Crystal & Symmetry & Functional & Ordinary index no at 589 nm (E ⊥ c) & Refractive index along the c axis at 589 nm \\
\hline
CsPbI2Cl & No. 123 & r2SCAN+rVV10 shifted to the HSE06 gap & 2.73 & 2.12 \\
RaIr2O6 & No. 162 & r2SCAN shifted to the HSE06 gap & 5.39 & 2.33 \\